Computed values

atomic F adsorbed on bare Ru(10-10), coverage 1.09 per nm² | RPBE | shortest adsorbate–surface F–Ru distance: 2.16 Å
HF on clean RuAl(110), coverage 1.00 × 10¹⁴ cm⁻², molecular state | r2SCAN+rVV10 (remark: at best metastable, as a reacted form is lower in r2SCAN+rVV10) | shortest adsorbate–surface F–Ru distance: 2.54 Å | largest Δr(F–H) upon adsorption: 0.027 Å